DFT results

Calculations on XeF2 adsorbed on silanol-terminated α-cristobalite SiO2(101), 4.9 single (non-geminal) silanols per nm² (coverage 0.61 per nm², intact) with HSE06-D3//r2SCAN+rVV10 (remark: the same calculation in r2SCAN+rVV10 missed its lab check; at best metastable, as a reacted form is lower in r2SCAN+rVV10) yield an adsorption energy E_ads (negative = exothermic) of -0.61 eV. Calculations on atomic F adsorbed on 4H-SiC(0001), with one H on each top Si atom (coverage 1.02 per nm²) with HSE06-D3//r2SCAN+rVV10 (remark: not checked against measurements; at best metastable, as a reacted form is lower in r2SCAN+rVV10; a bond of the surface opens) yield an adsorption energy E_ads (negative = exothermic) of -1.83 eV and an adsorption energy per half F2 molecule consumed, free F2 as reference of -1.06 eV. Calculations on CF4 adsorbed on chlorinated rutile TiO2(110), with 2.6 terminal Cl and 2.6 bridging Cl per nm² (coverage 0.87 per nm², intact) with HSE06-D3//r2SCAN+rVV10 (remark: not checked against measurements; depends on the slab's thickness) yield an adsorption energy E_ads (negative = exothermic) of -0.33 eV. Calculations on NH2 on the hydroxylated (-111) facet of monoclinic-phase HfO2 bearing both terminal (2.3 nm⁻²) and bridging (2.3 nm⁻²) OH (coverage 0.76 per nm², intact) with HSE06-D3//r2SCAN+rVV10 (remark: not checked against measurements) yield an adsorption energy E_ads (negative = exothermic) of -1.22 eV. With RPBE//rev-vdW-DF2, we obtain for MoO2Cl2 adsorbed on CH3-precovered Mo(110) with 3.6 CH3 per nm² (1.12 nm² cell) (remark: the same calculation in rev-vdW-DF2 missed its lab check on clean surfaces) an E_ads (negative if bound) of -2.45 eV. Calculations on NH2 adsorbed at the fluorinated (0001) face of α-Al2O3, 15.3 bridging F per square nanometre (coverage 0.73 per nm², intact) with ωB97M-V//r2SCAN+rVV10 (remark: not checked against measurements) yield an adsorption energy E_ads (negative = exothermic) of -0.14 eV. Calculations on W(CO)6 adsorbate on OH/NH-terminated β-Si3N4(0001) (6.0 OH nm⁻², 6.0 NH nm⁻²) (coverage 0.67 per nm², intact) with RPBE-D3//r2SCAN+rVV10 (remark: not checked against measurements; the surface is metastable, as it has a lower form) yield an adsorption energy E_ads (negative = exothermic) of -0.56 eV. With rev-vdW-DF2, we obtain for CH3OH adsorbed on the silicon-terminated (021) face of the C49 polymorph of TiSi2 (a axis shortest, b axis longest) (remark: this method missed its lab check) an E_ads (negative if bound) of -0.51 eV and a reaction energy to form it from the gases CH4, H2O and H2 of 0.67 eV. With vdW-DF2, we obtain for AlEt3 adsorbed on bare CoSi2(111), ending in a Si-Co-Si trilayer (coverage 0.91 per nm², intact) (remark: not checked against measurements; counts from the monomer, though the vapour can be largely dimers; at best metastable, as a reacted form is lower in r2SCAN+rVV10) an adsorption energy E_ads (negative = exothermic) of 0.05 eV. Calculations on SiH4 adsorbed on CH3-terminated Si(111), with one CH3 on each top Si atom (coverage 0.87 per nm², intact) with RPBE-D3//r2SCAN+rVV10 (remark: not checked against measurements) yield an adsorption energy E_ads (negative = exothermic) of -0.15 eV. With r2SCAN+rVV10//rev-vdW-DF2, we obtain for Ni(iPr-amd)2 adsorbed on Al/Ni-terminated NiAl(110) precovered with 0.6 iPr-amd per nm² (1.64 nm² cell, iPr-amd: N,N'-diisopropylacetamidinate) (remark: the same calculation in rev-vdW-DF2 missed its lab check on clean surfaces) an E_ads (negative if bound) of -1.15 eV. Calculations on (benzene)(1,3-cyclohexadiene)ruthenium adsorbed on Ru(0001), with a quarter layer of O in hcp hollows (2×2) (coverage 0.99 per nm², intact) with vdW-DF2 (remark: not checked against measurements) yield an adsorption energy E_ads (negative = exothermic) of -0.86 eV.